First-principles data

bare Cu(111), reaction Hf(NMe2)4 → Hf(NMe2)3* + NMe2* (Hf(NMe2)4 = tetrakis(dimethylamido)hafnium) at a full inhibitor layer of pyrrole (bound by pyrrole → C4H4N* + ½ H2; 4.0 per nm²), less one molecule per cell,, 1.48 nm² cell by r2SCAN+rVV10 (remark: not checked against measurements; from a constrained structure, not a true saddle; the inhibitors move aside, over an unknown barrier) → transition-state energy relative to the separated reactants -0.93 eV, activation barrier relative to the adsorbed state 0.40 eV
La-substituted wurtzite Al0.75Sc0.25N (8.33% cation-site substitution), stress-free, one quasi-random Al32Sc12La4N48 cell by r²SCAN (remark: the same calculation in r2SCAN+rVV10 missed its lab check) → thickness-extensional coupling factor squared, k_t² 13.7 %
Al3Sc in Pm-3m, Mg on Al's site at the coherent twin boundary on (111), a mirror twin by RPBE on rescaled r2SCAN geometries (VASP) (remark: not checked against measurements; the reference site may not be converged) → E_seg at the site nearest the fault plane, negative for binding 0.039 eV, segregation energy at the lowest-energy site near the fault (negative = bound) 0.015 eV
isolated slab with 8 metal-atom layers built from bulk ferroelectric Pca21 ZrO2 in the (101) orientation, polar axis c, with 1 HCl taken up on each face per 37 Å² cell, faces named by its polarization as cut by r2SCAN+rVV10 (remark: not checked against measurements; the film left that phase as it relaxed, and what it became depends on the search; sensitive to the arrangement of H) → E_vac at the face with positive polarisation charge referenced to E_vac at the face with negative polarisation charge 0.79 eV
InGaZnO4 in a low-density amorphous state at 5.53 g/cm³, Zn atom (bonded to 4 O; 3.86 Å from the defect) at an O vacancy holding two H (charge +2; as one H on metal and a hydroxyl; the missing O was bonded to 4 In; nearest metals In at 2.3 Å, In at 2.3 Å, In at 2.3 Å, In at 2.6 Å and Ga at 3.6 Å) by LAK on r2SCAN geometries (remark: such values missed their lab check; a learned potential made the glass; the sign means little, as η is near 1) → C_Q(⁶⁷Zn) -21.1 MHz
bare TiN(100), bis(ethylbenzene)molybdenum adsorbed on a full inhibitor layer of acetylacetone (enol) (bound by Hacac → C5H7O2* + ½ H2; 3.4 per nm²), 1.78 nm² cell by rev-vdW-DF2//r2SCAN+rVV10 (remark: not checked against measurements) → molecular E_ads, negative for exothermic adsorption -0.59 eV
adsorbed Mo(NH)Br3 on β-phase Mo2N(001) with a mixed Mo–N termination by RPBE//rev-vdW-DF2 (remark: the same calculation in rev-vdW-DF2 missed its lab check; the program warned about an electronic state) → energy of formation from Mo(s), HBr(g), NH3(g) and H2(g) -3.82 eV
decomposition of surface-bound COOH to surface-bound COH and oxygen adatom on Ir(211) by harmonic transition-state theory on r2SCAN+rVV10//rev-vdW-DF2 (remark: the same calculation in rev-vdW-DF2 missed its lab check on barriers) → log10 k_fwd (s⁻¹) at 200 °C -2.2, log10 k_fwd (s⁻¹) at 300 °C 0.4, log10 k_fwd (s⁻¹) at 400 °C 2.2, log₁₀(k_−1/s⁻¹), reverse step, per site with θ = 1 for each reacting adsorbate, T = 300 °C -1.7
amorphous indium zinc oxide with an atomic In:Zn ratio of 1:2, Zn atom (bonded to 4 O; 2.57 Å from the defect) at an O vacancy holding two H (charge +2; as one H on metal and a hydroxyl; the missing O was bonded to 2 In and 2 Zn; nearest metals Zn at 2.0 Å, In at 2.1 Å, In at 2.6 Å, Zn at 3.0 Å and Zn at 3.0 Å) by r²SCAN (remark: not checked against measurements; a learned potential made the glass; without the cell's charged background, about 0.2 eV higher per unit of positive charge; with the core hole its sign may differ) → initial-state Zn 1s core-level binding energy shift relative to the Zn average in the defect-free film -0.05 eV, ΔEB(Zn 1s, initial state) with respect to the same site in the defect-free cell 0.15 eV
additional rhenium atom in the amorphous TiN matrix, relaxed from the largest voids, mean over sites by PBEsol on r2SCAN geometries (remark: not checked against measurements; a learned potential made the glass; the glass settled further at some sites) → solution energy relative to bulk Re 1.11 eV
interstitial H near the interface of SiO2 on Si0.5Ge0.5(001) strained to Si, 8.4 Å into the Si0.5Ge0.5 from interface 1, bonded to 1 Ge + 1 Si at charge +1, bonded to 1 Si at charge -1 by r²SCAN (remark: one site in one model; one charge is only metastable; the same calculation in HSE06 missed its lab check) → Et − Ev (0/-1), Si0.5Ge0.5 -0.17 eV
the reaction MoO2Br2* + Al* → MoO2Br* + AlBr* on Mo(111) by RPBE//rev-vdW-DF2 (remark: this method puts whole depositions too far uphill) → energy change of the surface reaction, each species adsorbed on its own -0.31 eV